CdCs2GeSO3 (#1) was studied in PBEsol+D3(BJ) (remark: doubtful: it includes the strain energy of another functional's geometry), where its energy relative to the composition-weighted average of Cs2CdGeO4 and Cs2CdGeS4 in their I-4 forms equals 15.20 meV per atom.